First-principles data

| Crystal | Symmetry | Theory | G_H [GPa] | E_VRH [GPa] | Highest phonon frequency at q = 0 for the cell used in the calculation [cm^-1] | Enthalpy of mixing ΔH_mix from the P-43m end members Cd3ZnTe4 and Cd3ZnSe4 [meV/atom] | Poisson's ratio ν_H in the Hill approximation | Polycrystalline longitudinal sound velocity [km/s] |
|---|---|---|---|---|---|---|---|---|
| ordered Cd0.75Zn0.25Te0.5Se0.5 | Cmm2 | PET-OMAD-S (machine-learned potential) | 16.22 | 43.68 | 186.4 | 15.82 | 0.346 | 3.466 |